DFT results

According to LAK on r2SCAN geometries, an O atom (bonded to 1 In, 1 Ga and 1 Zn at 1.82 to 2.10 Å) (the higher in coupling of 2 such) in low-density a-InGaZnO₄ model with ρ = 4.75 g·cm⁻³ (defect-free, quenched sample 8) (remark: such values missed their lab check; a learned potential made the glass) has a nuclear quadrupole coupling constant C_Q of ¹⁷O of 5.50 MHz.